formula, system, functional, remark, ETS − E(gas-phase reactant) [eV]
elementary step *H₂O₂ → 2 *OH on Ir(111) in the presence of 2.9 preadsorbed PF₃ species per nm², in-plane cell area 1.03 nm², RPBE//rev-vdW-DF2, any barrier to entering the layer is left out, 0.04